Computed values

Calculations on rhombohedral MgLaPdAg (space group No. 160) with DFT-HSE06 (remark: doubtful: it includes the strain energy of another functional's geometry) yield a formation energy of -0.59 eV/atom.

Calculations on tetragonal MgCdZn2O4 (space group No. 111) with DFT-PBEsol yield a formation energy of -1.62 eV/atom.